Simulation summary

crystal	space group	system	theory	remark	result
GaPd14Cr	P4/mmm	neutral Pd-site vacancy (site 2 of 5), 32-atom cell	HSE06	doubtful	total spin moment ms of the cell 1.444 Bohr magnetons
Zn7SeTe6	R3m	Sb substituting for Te (site 4 of 6), 1 in 18	PBEsol	doubtful	total spin moment ms of the cell 0.248 Bohr magnetons; largest atomic spin magnetic moment 0.032 Bohr magnetons